H interstitial in amorphous In-Al-Zn-O (In:Al:Zn = 3:1:2), charge state -1, OH group bound to Al (1.78 Å) and In (2.18 Å) through O, H···O distance to the next O 1.67 Å by r²SCAN (remark: a learned potential made the glass; this method's wavenumbers just missed their lab check) → harmonic vibrational frequency of the O-H stretch 3032 cm⁻¹, length of the O–H bond 0.999 Å, Bader charge of H 0.60 e